Computed values

PBEsol gives a 2D sheet of GeSe (-2% uniaxial strain in its plane, at right angles to a shortest lattice vector) an electron affinity of 3.49 eV.
LDA predicts that Cs₂ClBr (P4/mmm) (+3.6% biaxial strain in the (001) plane) (remark: without LO-TO splitting) has a highest zone-center phonon frequency of 127 cm-1.